Calculated properties

compound	symmetry	method	excess of the least direct gap over the band gap by HSE06 with spin-orbit coupling [eV]	narrowing of HSE06's band gap by spin-orbit coupling [eV]
Na2BaPb2TeSe3	R3m	HSE06 with spin-orbit coupling	0.00	0.69
AgZn$_{2}$GaTe$_{4}$	I-42m, tetragonal	HSE06 with spin-orbit coupling	0.00	0.27